First-principles data

Crystal & Symmetry & Functional & ρ [g cm⁻³] & Average nearest-neighbor distance [Å] & Unit cell dimension a [Å] & b [Å] & Unit cell dimension c [Å] & Average distance from the Si site to its 5 nearest neighbors [Å] \\
\hline
La1 Mn2 N1 Si2 & Cmmm & DFT (PBEsol) & 6.372 & 2.240 & 5.583 & 5.591 & 5.326 & 2.445 \\